Computed values

Ba2BiTaO6 in P4/mmm (at 5 GPa) was studied in r²SCAN (remark: doubtful), where its density of electronic states g(E) within roughly 0.2 eV on either side of the Fermi level equals 0.099 states/eV per atom.
Within GGA-PBE, hcp Cu in P63/mmc is found to have a density of electronic states g(E) within roughly 0.2 eV on either side of the Fermi level of 0.324 states/eV per atom and an average v_F of 9.967 10⁵ m/s.
W3Ta2 in Fmmm was studied in GGA-PBE, where its density of electronic states g(E) within roughly 0.2 eV on either side of the Fermi level equals 0.593 states/eV per atom.
Within GGA-PBE, Nb2WCrN4 in Amm2 (-1% biaxial strain in the (001) plane) is found to have a density of electronic states g(E) within roughly 0.2 eV on either side of the Fermi level of 0.352 states/eV per atom, a spin polarization near the Fermi level of 60.01 % and a highest spin magnetic moment among all atomic sites of 1.505 μB.
V2CN in P4/mmm (-0.8% biaxial strain in the (110) plane) was studied in r²SCAN, where its density of electronic states g(E) within roughly 0.2 eV on either side of the Fermi level equals 0.629 states/eV per atom, its average v_F equals 4.773 10⁵ m/s, its ΔE vs. the undeformed cell equals 2.730 meV per atom and its avg. in-plane stress (+ = tension) equals -6.359 GPa.
Within DFT-LDA, Pb2Ge2Se3Te3 in Cm (-3% biaxial strain in the (001) plane) is found to have a density of electronic states g(E) within roughly 0.2 eV on either side of the Fermi level of 0.540 states/eV per atom, a ΔE vs. the undeformed cell of 6.516 meV per atom and an avg. in-plane stress (+ = tension) of -1.284 GPa.
Within GGA-PBE, HFeS2 in Cmcm (at 12 GPa) (remark: doubtful) is found to have a density of electronic states g(E) within roughly 0.2 eV on either side of the Fermi level of 0.735 states/eV per atom.
Si5C3 in R3m was studied in PBE+D3(BJ), where its density of electronic states g(E) within roughly 0.2 eV on either side of the Fermi level equals 0.289 states/eV per atom.
CoRu3Si4 in Pm was studied in r²SCAN, where its density of electronic states g(E) within roughly 0.2 eV on either side of the Fermi level equals 0.547 states/eV per atom, its spin polarization near the Fermi level equals -25.38 % and its highest spin magnetic moment among all atomic sites equals 0.917 μB.
kagome FeGe (+3.6% shear strain between [0001] and [1-100]) was studied in WC, where its density of electronic states g(E) within roughly 0.2 eV on either side of the Fermi level equals 0.752 states/eV per atom, its spin polarization near the Fermi level equals -55.65 % and its highest spin magnetic moment among all atomic sites equals 1.349 μB. Experimentally, unstrained FeGe (hexagonal, P6/mmm) has an ordered moment of 1.7 μB (for Fe, neutron diffraction).
Within GGA-PBE, SrAl2Si2 in P-3m1 is found to have a density of electronic states g(E) within roughly 0.2 eV on either side of the Fermi level of 0.131 states/eV per atom, a Drude plasma energy ħω_p averaged over directions of 1.643 eV, a bare in-plane plasma frequency ω_p,ab of 1.885 eV, an unscreened plasma frequency along c of 0.998 eV, a bulk resistivity × MFP, directional mean of 86.24 10⁻¹⁶ Ω m² and an ab-plane ρ × λ of 67.85 10⁻¹⁶ Ω m².
CuSb4 in Ccce was studied in TPSS (remark: doubtful), where its density of electronic states g(E) within roughly 0.2 eV on either side of the Fermi level equals 0.432 states/eV per atom.
Sn3As2 in Pn-3m was studied in GGA-PBEsol, where its density of electronic states g(E) within roughly 0.2 eV on either side of the Fermi level equals 0.341 states/eV per atom.
Within GGA-PBE, CsCl-type LaMg (+0.5% biaxial strain in the (110) plane) is found to have a density of electronic states g(E) within roughly 0.2 eV on either side of the Fermi level of 1.062 states/eV per atom, an average v_F of 3.381 10⁵ m/s, a ΔE vs. the undeformed cell of 0.366 meV per atom and an avg. in-plane stress (+ = tension) of 0.389 GPa.
InCo3BiS2 in R-3m (-1.5% biaxial strain in the (0001) plane) was studied in GGA-PBEsol, where its density of electronic states g(E) within roughly 0.2 eV on either side of the Fermi level equals 0.502 states/eV per atom, its spin polarization near the Fermi level equals 25.86 %, its highest spin magnetic moment among all atomic sites equals 0.276 μB, its ΔE vs. the undeformed cell equals 5.372 meV per atom and its avg. in-plane stress (+ = tension) equals -3.630 GPa.
Hf2ZrCN2 in I4/mmm was studied in rSCAN, where its density of electronic states g(E) within roughly 0.2 eV on either side of the Fermi level equals 0.239 states/eV per atom.